Computed values

[DFT-r2SCAN] Cr1 O6 Te1 Zn1 in P-31c: magnitude of C_Q(Cr) = 25.5 MHz, highest-frequency Cr NQR line = 12.8 MHz, tellurium electric field gradient (V_zz) = 9.51 ×10²¹ V/m², tellurium electric field gradient (EFG) asymmetry parameter = 0.23, oxygen electric field gradient (V_zz) = -11.2 ×10²¹ V/m², oxygen electric field gradient (EFG) asymmetry parameter = 0.76
[DFT-r2SCAN] Sr-Pd-Zn-Sn compound Sr2PdZn3Sn4 in P-4m2: magnitude of C_Q(Pd) = 14.2 MHz, highest-frequency Pd NQR line = 4.26 MHz
[r2SCAN+rVV10] Cd(NH2)I in Pmma: magnitude of C_Q(I) = 89.0 MHz, highest-frequency I NQR line = 23.9 MHz
[r2SCAN+U] Mg1 Ni1 O7 P2 in C2: magnitude of C_Q(Ni) = 14.0 MHz, highest-frequency Ni NQR line = 7.02 MHz, phosphorus electric field gradient (V_zz) = 6.64 ×10²¹ V/m², phosphorus electric field gradient (EFG) asymmetry parameter = 0.02
[r2SCAN+rVV10] rubidium scandium tin sulfide (Rb2Sc2SnS6) in C2/m: magnitude of C_Q(Sc) = 2.59 MHz, highest-frequency Sc NQR line = 0.555 MHz, tin electric field gradient (V_zz) = -1.75 ×10²¹ V/m², tin electric field gradient (EFG) asymmetry parameter = 0.45
[r2SCAN+U] strontium holmium copper oxide (SrHo2CuO5) in Pnma: magnitude of C_Q(Cu) = 72.1 MHz, highest-frequency Cu NQR line = 36.0 MHz
[DFT-r2SCAN] copper zinc germanide (Cu4ZnGe) in Cmcm: magnitude of C_Q(Ge) = 29.8 MHz, highest-frequency Ge NQR line = 4.82 MHz
[DFT-r2SCAN] Hf-Nb compound HfNb2 in I4/mmm: magnitude of C_Q(Nb) = 30.9 MHz, highest-frequency Nb NQR line = 5.15 MHz
[r2SCAN+rVV10] rubidium copper gold phosphide (Rb4CuAuP2) in C2/m: magnitude of C_Q(Cu) = 52.4 MHz, highest-frequency Cu NQR line = 26.2 MHz, phosphorus electric field gradient (V_zz) = 3.30 ×10²¹ V/m², phosphorus electric field gradient (EFG) asymmetry parameter = 0.11
[r2SCAN+rVV10] indium zirconium telluride (InZrTe2) in R3m: magnitude of C_Q(Zr) = 17.3 MHz, highest-frequency Zr NQR line = 5.20 MHz
[r2SCAN+rVV10] Rb8OBr3Cl3 in R-3m: magnitude of C_Q(Br) = 10.1 MHz, highest-frequency Br NQR line = 5.59 MHz, chlorine electric field gradient (V_zz) = 0.36 ×10²¹ V/m², chlorine electric field gradient (EFG) asymmetry parameter = 0.69, magnitude of C_Q(Cl) = 0.704 MHz, highest-frequency Cl NQR line = 0.379 MHz
[DFT-r2SCAN] lanthanum indium germanide (La6In2Ge) in P-62m: magnitude of C_Q(Ge) = 15.7 MHz, highest-frequency Ge NQR line = 2.62 MHz
[DFT-r2SCAN] Ti4Cu2N in Fd-3m: magnitude of C_Q(N) = 0.146 MHz, highest-frequency N NQR line = 0.110 MHz
[DFT-r2SCAN] lanthanum platinum gallium silicide (LaPtGa2Si) in I4mm: magnitude of C_Q(Ga) = 42.0 MHz, highest-frequency Ga NQR line = 21.0 MHz, silicon electric field gradient (V_zz) = -2.14 ×10²¹ V/m², silicon electric field gradient (EFG) asymmetry parameter = 0.00
[DFT-r2SCAN] KMnScS3 in Cmcm: magnitude of C_Q(Mn) = 25.5 MHz, highest-frequency Mn NQR line = 7.62 MHz, scandium electric field gradient (V_zz) = 2.28 ×10²¹ V/m², scandium electric field gradient (EFG) asymmetry parameter = 0.42, magnitude of C_Q(Sc) = 12.1 MHz, highest-frequency Sc NQR line = 2.55 MHz
[DFT-r2SCAN] Hf-Zn-Al compound HfZnAl in P63/mmc: magnitude of C_Q(Zn) = 6.96 MHz, highest-frequency Zn NQR line = 2.09 MHz, aluminum electric field gradient (V_zz) = 1.97 ×10²¹ V/m², aluminum electric field gradient (EFG) asymmetry parameter = 0.00, magnitude of C_Q(Al) = 6.97 MHz, highest-frequency Al NQR line = 2.09 MHz